{"compound": "Bi2SbAu3F18", "space_group": "Immm, #71", "method": "r2SCAN meta-GGA", "density of states within about 0.4 eV of the Fermi level [states/eV per atom]": 0.207}
{"compound": "GaB4P4Sb", "space_group": "Imm2, #44", "method": "r2SCAN meta-GGA", "density of states within about 0.4 eV of the Fermi level [states/eV per atom]": 0.030}